formula, system, theory, remark, magnesium-25 quadrupole coupling constant eQV_zz/h [MHz], integrated spin magnetization in the atom's Voronoi volume [electrons]
periclase (MgO), "B-B pair (B_Mg–B_Mg), charge +1, spin 1/2, about C2 symmetry, nucleus: Mg with 6 O at 2.00 to 2.15 Å and 1 B at 2.43 Å, 2.43 Å from the atom with the most spin, mean of 2 alike", DD-PBE0 on HSE06 geometries, this charge is never the stable one, -5.51, 0.002